According to r2SCAN, Co3Cu2Be3Si in I4mm, tetragonal has a density of 7.02 g/cm³, an atomization energy per atom of 4.49 eV per atom and a DOS at E_F of 0.23 per eV per atom.

At the r²SCAN+rVV10 level, LiSrAs in Pnma, orthorhombic shows a density of 4.10 g/cm³, a formation energy ΔE_cp relative to the most competing phases of -68 meV atom⁻¹ and an atomization energy per atom of 3.43 eV per atom.

At the r2SCAN level, RbZn(CO3)F in P-6, hexagonal shows a density of 3.95 g/cm³, a formation energy ΔE_cp relative to the most competing phases of -25 meV atom⁻¹ and an atomization energy per atom of 4.73 eV per atom.

According to r²SCAN+rVV10, Mg3(BO3)2 in R-3c has a density of 3.15 g/cm³, a formation energy ΔE_cp relative to the most competing phases of 171 meV atom⁻¹ and an atomization energy per atom of 5.95 eV per atom. As measured, Mg3(BO3)2 (kotoite, Pnnm) has a density of 3.1 g/cm³ (natural mineral).

According to r²SCAN+rVV10, Sc3RhO6 in R-3, rhombohedral has a density of 4.79 g/cm³ and an atomization energy per atom of 6.61 eV per atom.

According to r²SCAN+rVV10, Cs3Te in I-42m, tetragonal has a density of 3.62 g/cm³, a formation energy ΔE_cp relative to the most competing phases of 88 meV atom⁻¹, an atomization energy per atom of 2.06 eV per atom and a DOS at E_F of 0.24 per eV per atom.

According to r²SCAN+rVV10, Ag3AuBr4 in Pm-3m, cubic has a density of 7.43 g/cm³, a formation energy ΔE_cp relative to the most competing phases of 89 meV atom⁻¹ and an atomization energy per atom of 2.68 eV per atom.

At the r²SCAN+rVV10 level, AuTe2I in Pmma, orthorhombic shows a density of 7.76 g/cm³, an atomization energy per atom of 2.69 eV per atom and a DOS at E_F of 0.082 per eV per atom.